DFT results

Q: What does GGA-PBEsol give for CTiZr (R3m, rhombohedral)?
A: The D(E) averaged from about 0.2 eV below to about 0.2 eV above E_F is 0.528 states/eV per atom and the ⟨v_F⟩ is 3.303 10⁵ m/s.

Task: estimate the GGA-PBE result for Hf2I3P3 (Pm, monoclinic).
Answer: D(E) averaged from about 0.2 eV below to about 0.2 eV above E_F 0.196 states/eV per atom

Q: What does GGA-PBEsol give for the (110) surface plane of Co3Mn (P4/mmm, tetragonal) (slab thickness = 3.9 Å)?
A: The D(E) averaged from about 0.2 eV below to about 0.2 eV above E_F is 0.853 states/eV per atom, the spin polarization near E_F is -37.63 % and the largest atomic spin magnetic moment is 3.328 μ_B.

Q: What does GGA-PBE give for NbRu2Ti (P4/mmm, tetragonal)?
A: The D(E) averaged from about 0.2 eV below to about 0.2 eV above E_F is 0.797 states/eV per atom and the ⟨v_F⟩ is 3.377 10⁵ m/s.